Within PBEsol+DMFT, FeZn₅ [No. 65] (cell parameters taken from FeNi₅) is found to have a calculated electronic band gap of 0.00 eV.

tungsten trioxide [No. 191] (cell parameters taken from UO₃) was studied in r2SCAN+rVV10, where its calculated electronic band gap equals 0.00 eV. As measured, WO3 (P21/c) has a band gap of 2.6 eV (n-type).

BaCaRu₂O₆ [No. 156] was studied in TPSS, where its calculated electronic band gap equals 0.00 eV.

Ta2Cr3C2N3 [P3m1] (-1.5% biaxial strain in the (0001) plane) was studied in SCAN+rVV10, where its calculated electronic band gap equals 0.00 eV.

Within HSE06, ScGaN2 [P3m1] is found to have a calculated electronic band gap of 3.34 eV.

Zr₂TiPtS₈ [No. 10] (+3.6% axial strain in the [010] direction) was studied in LDA, where its calculated electronic band gap equals 0.16 eV.

Ba₂CdSeO₆ [No. 225] was studied in QSGW, where its calculated electronic band gap equals 2.59 eV.

InMn₂Rh₃ [No. 123] was studied in r2SCAN, where its calculated electronic band gap equals 0.00 eV.

Cu₄Cl₂IBr [No. 82] was studied in AM05, where its calculated electronic band gap equals 0.65 eV.

Within GLLB-SC, Mg2SiS4 [P-3m1] is found to have a calculated electronic band gap of 4.58 eV.

A sheet of InSiTe₃ (-3% in-plane biaxial strain) was studied in GW (G0W0 from r2SCAN), where its calculated electronic band gap equals 1.87 eV.

Within r2SCAN, Sr₂CoN₂O₈ [No. 12] (under 4 GPa pressure) is found to have a calculated electronic band gap of 0.95 eV.

Within r2SCAN, NpCu₄Al₈ [No. 139] (+4.5% (001) biaxial strain, out-of-plane dimension fixed) is found to have a calculated electronic band gap of 0.00 eV.

Within r2SCAN, stannite Cu2CdSnSe4 [I-42m] (-1% uniaxial strain along [100]) is found to have a calculated electronic band gap of 0.00 eV. When unstrained Cu2CdSnSe4 (tetragonal, I-42m) is measured, the band gap is 0.96 eV.

Within rMS-RPBEl, Ti₃SSe₂Te₃ [No. 156] (cell parameters taken from Hf₃SSe₂Te₃) is found to have a calculated electronic band gap of 0.00 eV.

Within HSE12s, Ge₃Cl₂Br₄ [No. 164] is found to have a calculated electronic band gap of 3.04 eV.

ScTaS₄ [No. 10] was studied in HSE06+D3, where its calculated electronic band gap equals 0.74 eV.

Within WC, InGaAl₂P₂SbAs [No. 8] is found to have a calculated electronic band gap of 0.00 eV.

YGaO₃ [No. 161] was studied in HSEsol, where its calculated electronic band gap equals 5.82 eV.

Within MN12-SX, Ir₂GaB₂ [No. 139] is found to have a calculated electronic band gap of 0.00 eV.

FeRh2Ga3 [P4/mmm] was studied in SCAN, where its calculated electronic band gap equals 0.00 eV.

La4PtO8 [Cmmm] was studied in HSE06, where its calculated electronic band gap equals 3.30 eV.

Nb5C4N [R-3m] was studied in PBEsol, where its calculated electronic band gap equals 0.00 eV.

CoPtNi₃Al₃ [No. 38] was studied in PBEsol, where its calculated electronic band gap equals 0.00 eV.

rhombohedral graphite (carbon) [No. 166] (under 8 GPa pressure) was studied in LDA, where its calculated electronic band gap equals 0.00 eV. When C (diamond) at ambient pressure is measured, the band gap is 5.5 eV (indirect, CVD diamond, EELS).

TiPt₂Se₃Te₃ [No. 157] (+2.4% (0001) biaxial strain, out-of-plane dimension fixed) was studied in rev-vdW-DF2, where its calculated electronic band gap equals 0.00 eV.

Within HSE06+D3(BJ), selenium dioxide [No. 15] is found to have a calculated electronic band gap of 3.98 eV.

BaMoWO₆ [No. 162] was studied in PBEsol+DMFT, where its calculated electronic band gap equals 0.00 eV.

ZrSn₂S₆ [No. 162] (ordered, space group P3̄1m, 33% unlike pairs) was studied in LDA, where its calculated electronic band gap equals 0.52 eV.

Ba2SrRuO6 [Fm-3m] was studied in optB88-vdW, where its calculated electronic band gap equals 0.00 eV.

Within SCAN0, ordered CdS₀.₅Te₀.₅ [No. 26] is found to have a calculated electronic band gap of 2.46 eV.

Ta₂TiMoSi₄ [No. 25] (+1% axial strain in the [010] direction) was studied in PBEsol, where its calculated electronic band gap equals 0.00 eV.